First-principles data

Mn3CoNi8 (P4/mmm), under +1.12% shear between [001] and [100] by DFT-LDA -> net magnetic moment μ 0.94 μB per atom